compound, symmetry, method, remark, result
MgTiZn6, "P4/mmm, no. 123", r2SCAN, "metallic, and in good metals electrons carry most of the heat", electronic thermal conductivity by Wiedemann Franz at 300 K (PBEsol) 32 W/(m K); bulk over shear modulus 2.94; longitudinal sound speed 4.48 km/s; transverse sound speed 2.17 km/s; mean sound speed 2.44 km/s; Debye temperature 294 K; minimum lattice thermal conductivity 0.80 W/(m K)
CsLaNiBr6, "P312, no. 149", r2SCAN+U+rVV10, -, formation energy -1.62 eV/atom
RbMnAuTe2, Cmme, r2SCAN+rVV10, -, hole mass (along a) 0.59 m_e; hole mass (along b) 1.2 m_e; hole mass (along c) 1.6 m_e
MnNi2, Pnma, r2SCAN, -, "electrons per atom (filled shells, Mn 3d) 5.7; band centre from the Fermi level (filled shells, Mn 3d) -2.60 eV; electrons per atom (filled shells, Ni 3d) 8.8; band centre from the Fermi level (filled shells, Ni 3d) -2.18 eV"